{"formula": "Al₇PtRhTi", "sg": "I4mm, tetragonal", "case": "He in an interstitial position", "xc": "r2SCAN meta-GGA", "change in total magnetization of the cell upon insertion of one He atom [μ_B]": 0.00}
{"formula": "Ir₂Rh₅Ta₄Hf₂Sb₇", "sg": "C2, monoclinic", "case": "He in an interstitial position", "xc": "MS2", "change in total magnetization of the cell upon insertion of one He atom [μ_B]": 0.00}
{"formula": "Pa₂Sr₂O₇", "sg": "Fd3̄m, cubic", "case": "He in an interstitial position", "xc": "SCAN", "change in total magnetization of the cell upon insertion of one He atom [μ_B]": 0.00}
{"formula": "Ru₂Ta₃P₂", "sg": "P4/mmm, tetragonal", "case": "He in an interstitial position", "xc": "r2SCAN meta-GGA", "change in total magnetization of the cell upon insertion of one He atom [μ_B]": -0.67}
{"formula": "Ni₃Ta₄P₄", "sg": "Pm, monoclinic", "case": "He in an interstitial position", "xc": "r2SCAN meta-GGA", "change in total magnetization of the cell upon insertion of one He atom [μ_B]": 0.00}
{"formula": "AcBa₂SF₅", "sg": "P4/nmm, tetragonal", "case": "He in an interstitial position", "xc": "SCAN", "change in total magnetization of the cell upon insertion of one He atom [μ_B]": 0.00}
{"formula": "Y3IrC", "sg": "Pnma", "case": "interstitial He", "xc": "r2SCAN meta-GGA", "change in total magnetization of the cell upon insertion of one He atom [μ_B]": 0.00}
{"formula": "TaAlKO₃F₃", "sg": "Ima2, orthorhombic", "case": "He in an interstitial position", "xc": "r2SCAN meta-GGA", "change in total magnetization of the cell upon insertion of one He atom [μ_B]": 0.00}
{"formula": "Al₃Ni₇La₂", "sg": "P2/m, monoclinic", "case": "He in an interstitial position", "xc": "r2SCAN meta-GGA", "change in total magnetization of the cell upon insertion of one He atom [μ_B]": 0.00}
{"formula": "Al₅NiTi", "sg": "P4/mmm, tetragonal", "case": "He in an interstitial position", "xc": "r2SCAN meta-GGA", "change in total magnetization of the cell upon insertion of one He atom [μ_B]": 0.00}
{"formula": "PtRh₆Mg₄As₆", "sg": "Im3̄m, cubic", "case": "He in an interstitial position", "xc": "r2SCAN meta-GGA", "change in total magnetization of the cell upon insertion of one He atom [μ_B]": 0.00}
{"formula": "Sn₇Pt₅Ir₂Ta₆", "sg": "P1, triclinic", "case": "He in an interstitial position", "xc": "r2SCAN meta-GGA", "change in total magnetization of the cell upon insertion of one He atom [μ_B]": 0.00}